PET-OMat-S (machine-learned potential) run on Li2TaNbO6 (C2/m), -2.4% uniaxial strain along [100] finished: strain-induced change in total energy = 3.545 meV atom⁻¹, uniaxial normal stress (compression negative) = -3.705 GPa
Stillinger-Weber (force field) run on Cd₄HgTe₅ (R3m, no. 160), +0.8% biaxial strain in the (0001) plane finished: strain-induced change in total energy = 1.060 meV atom⁻¹, average in-plane stress (σxx + σyy)/2 (tensile > 0) = 0.620 GPa
PET-OMAD-S (machine-learned potential) run on Cd6S3Se2Te (P31m), -1.5% uniaxial strain along [1-100] finished: strain-induced change in total energy = 0.897 meV atom⁻¹, uniaxial normal stress (compression negative) = -0.686 GPa
DFT (r2SCAN) run on MgCdZn₂Te₄ (Cm, no. 8), +1.5% biaxial strain in the (001) plane finished: strain-induced change in total energy = 2.616 meV atom⁻¹, average in-plane stress (σxx + σyy)/2 (tensile > 0) = 0.917 GPa
rev-vdW-DF2 run on SnGe₃Br₈ (P6̄m2, no. 187), -4.5% biaxial strain in the (0001) plane, other dimensions held finished: strain-induced change in total energy = 22.62 meV atom⁻¹, average in-plane stress (σxx + σyy)/2 (tensile > 0) = -2.618 GPa
RPBE run on cuprite cuprous oxide, +2.4% biaxial strain in the (001) plane finished: strain-induced change in total energy = 2.171 meV atom⁻¹
PBE+D3 run on Li₃AgCl₃Br (I4mm, no. 107), +1% uniaxial strain along [110] finished: strain-induced change in total energy = 0.228 meV atom⁻¹, uniaxial normal stress (compression negative) = 0.388 GPa
PET-MAD-S 1.6 (machine-learned potential) run on Si₄GeSn₃ (P2, no. 3), +3% uniaxial strain along [010], other dimensions held finished: strain-induced change in total energy = 6.774 meV atom⁻¹, uniaxial normal stress (compression negative) = 2.783 GPa
DFT (r2SCAN) run on PbSnTe₂ (P4/mmm, no. 123), +2.4% uniaxial strain along [001] finished: strain-induced change in total energy = 6.320 meV atom⁻¹, uniaxial normal stress (compression negative) = 2.418 GPa
DFT-PBEsol run on Hg₅S₄Te (I4̄m2, no. 119), +2% biaxial strain in the (100) plane finished: strain-induced change in total energy = 5.341 meV atom⁻¹, average in-plane stress (σxx + σyy)/2 (tensile > 0) = 1.607 GPa
DFT-PBEsol run on MoWO₆ (P4mm, no. 99), +1.5% biaxial strain in the (001) plane finished: strain-induced change in total energy = 8.151 meV atom⁻¹, average in-plane stress (σxx + σyy)/2 (tensile > 0) = 6.501 GPa
PET-OMAD-S (machine-learned potential) run on Cu8SbAs3 (Amm2), +1% biaxial strain in the (010) plane finished: strain-induced change in total energy = 1.462 meV atom⁻¹, average in-plane stress (σxx + σyy)/2 (tensile > 0) = 1.562 GPa
DFT-PBEsol run on Ag₂PbGeTe₄ (Ama2, no. 40), -1.6% biaxial strain in the (001) plane finished: strain-induced change in total energy = 2.243 meV atom⁻¹, average in-plane stress (σxx + σyy)/2 (tensile > 0) = -0.719 GPa
PET-OMat-S (machine-learned potential) run on TiMoN₂ (P6̄, no. 174), +3% biaxial strain in the (0001) plane finished: strain-induced change in total energy = 31.48 meV atom⁻¹, average in-plane stress (σxx + σyy)/2 (tensile > 0) = 15.23 GPa
DFT (r2SCAN) run on gallium arsenide, -1.5% biaxial strain in the (001) plane finished: strain-induced change in total energy = 4.120 meV atom⁻¹, average in-plane stress (σxx + σyy)/2 (tensile > 0) = -1.976 GPa
MACE-MPA-0 (machine-learned potential) run on Mn₂CoO₃ (Immm, no. 71), -0.8% biaxial strain in the (001) plane finished: strain-induced change in total energy = 1.201 meV atom⁻¹, average in-plane stress (σxx + σyy)/2 (tensile > 0) = -2.136 GPa
GFN1-xTB (tight binding) run on GeSi2 (Imm2), +1.6% biaxial strain in the (001) plane finished: strain-induced change in total energy = 4.281 meV atom⁻¹, average in-plane stress (σxx + σyy)/2 (tensile > 0) = 1.843 GPa
DFT-PBE run on cubic potassium hexabromoplatinate(IV), +3.6% shear strain between [110] and [001] finished: strain-induced change in total energy = 0.859 meV atom⁻¹, shear stress = 0.233 GPa
optB88-vdW run on PdHg₂Zn (Pmm2, no. 25), +3% biaxial strain in the (001) plane (remark: doubtful) finished: strain-induced change in total energy = 4.516 meV atom⁻¹
SevenNet-l3i5 (machine-learned potential) run on defect chalcopyrite cadmium gallium selenide, -1.5% biaxial strain in the (001) plane, other dimensions held finished: strain-induced change in total energy = 2.601 meV atom⁻¹, average in-plane stress (σxx + σyy)/2 (tensile > 0) = -1.059 GPa
PET-OMat-S (machine-learned potential) run on NbV₃O₈ (Cmmm, no. 65), +4.5% shear strain between [001] and [100] finished: strain-induced change in total energy = 6.662 meV atom⁻¹, shear stress = 4.399 GPa
DFT-PBEsol run on SrMg₂CO (P3m1, no. 156), -0.8% biaxial strain in the (10-10) plane finished: strain-induced change in total energy = 0.910 meV atom⁻¹, average in-plane stress (σxx + σyy)/2 (tensile > 0) = -1.129 GPa
PET-OMAD-S (machine-learned potential) run on α-NaOH (Cmcm), -0.5% uniaxial strain along [100] (remark: doubtful: it relaxed to a cell whose proportions differ from the given one's by over 8%) finished: strain-induced change in total energy = -0.008 meV atom⁻¹, uniaxial normal stress (compression negative) = -0.329 GPa
DFT-PBEsol run on Mg₄CdZnAs₄ (Pm, no. 6), -1.5% biaxial strain in the (100) plane finished: strain-induced change in total energy = 3.157 meV atom⁻¹, average in-plane stress (σxx + σyy)/2 (tensile > 0) = -1.595 GPa